Calculated properties

r2SCAN run on orthorhombic Mg2(O2)F5 [Cmmm] finished: ΔHf = -2.53 eV/atom
r2SCAN run on orthorhombic BaSm2Ti3O10 [Cmcm] finished: mean Bader charge on barium atoms = 1.63 e, mean Bader charge on samarium atoms = 2.23 e, mean Bader charge on titanium atoms = 2.32 e, mean Bader charge on oxygen atoms = -1.30 e